Calculated properties

1. Hg2PBr in R-3m, #166: MACE-MPA-0 (machine-learned potential) volume 25 Å³ per atom
2. ordered In0.5Ga0.5N in P3m1, #156: LDA energy of formation -0.4 eV per atom
3. Fe3AlH in Pm-3m, #221, spins ferromagnetic: PBE density of states within about 0.4 eV of the Fermi level 0.724 states/eV per atom, spin polarisation near the Fermi level -63.91 %, largest spin moment on one atom 2.063 μB
4. HfTaSi3Ge in Cm: PET-OMat-S (machine-learned potential) bulk modulus 136 GPa
5. Ag3Sb in P-6m2: PBE density of states within about 0.2 eV of the Fermi level 0.340 states/eV per atom
6. HgCd3S3Se in P3m1: LDA (remark: doubtful: it includes the strain energy of another functional's geometry) energy of formation -0.5 eV per atom
7. Fe2Ni5 in C2/m, #12, +1.5% biaxial strain in the (001) plane: PBE net moment 1.2 μB per atom
8. FeCoB2 in I-4m2, #119, -0.75% biaxial strain in the (001) plane: PBE net moment 0.4 μB per atom
9. BiSc2InN4 in P4/mmm, #123, -1% biaxial strain in the (001) plane: LDA density of states within about 0.2 eV of the Fermi level 0.123 states/eV per atom
10. Co2Ni3Cu2 in Cm, #8: r²SCAN calculated band gap 0.0 eV
11. ordered Ge0.5Si0.5O2 in Cmmm, #65, -1.2% uniaxial strain along [100]: rigid-ion Morse (force field) volume 9 Å³ per atom
12. SnV2S6, atomically thin sheet: PBE density of states within about 0.2 eV of the Fermi level 0.703 states/eV per atom, spin polarisation near the Fermi level 89.15 %, largest spin moment on one atom 1.021 μB
13. KTiPCl in R3m, #160, on the lattice of KTiPBr: LDA net moment 0.2 μB per atom
14. Ti2Ga in P6_3/mmc, #194: r²SCAN density of states within about 0.2 eV of the Fermi level 1.065 states/eV per atom
15. Co2NiSi6 in Immm, +1.5% uniaxial strain along [001], other dimensions held: PBEsol density of states within about 0.2 eV of the Fermi level 0.239 states/eV per atom, energy relative to the unstrained cell 2.723 meV/atom, uniaxial stress, positive in tension 4.655 GPa
16. HfTi2VO8 in Pm, #6, +1.6% uniaxial strain along [100]: r²SCAN lattice constant a 4.688 Å, lattice constant b 3.036 Å, lattice constant c 9.161 Å, density 5.771 g/cm³, mean distance to the nearest neighbour 1.918 Å, shortest distance from O to its first shell of neighbours 1.799 Å
17. Au3Ag5 in Pm, -2% uniaxial strain along [100]: PBEsol longest distance from Au to its first shell of neighbours 2.920 Å, mean transverse strain 0.852 %
18. BaCa2F6 in P-3m1, #164, +1.6% biaxial strain in the (0001) plane: HSE06@PBE calculated band gap 8.8 eV
19. CaHBr in P4/nmm: HSE06 calculated smallest direct gap 5.050 eV
20. Ti5CN4 in R-3m, #166: PET-OMat-S (machine-learned potential) energy of formation -1.6 eV per atom
21. Y2ScIn3N6 in C2, +0.8% uniaxial strain along [001]: PBEsol calculated band gap 1.3 eV
22. K2CoNiF6 in P4/mmm: MACE-MPA-0 (machine-learned potential) (remark: without LO-TO splitting) top optical phonon 376 cm⁻¹
23. cinnabar (mercury sulfide) in P3_221, #154, -2.25% biaxial strain in the (10-10) plane: LDA (VWN) mean electron mass 0.84 electron masses [measured: unstrained HgS (zinc blende, F-43m): electron mass = 0.05 m_e]
24. ordered In0.5Ga0.5S in P-6m2, #187, +2.25% biaxial strain in the (0001) plane, other dimensions held: HSE06@PBE calculated smallest direct gap 1.422 eV